First-principles data

r2SCAN+rVV10 predicts that CsLaSe4 [P4/nbm] has a Se–Se nearest-neighbor distance of 2.39 angstrom, a first-neighbor distance r(La–Se) of 3.11 angstrom and a first-neighbor distance r(Cs–Se) of 3.70 angstrom.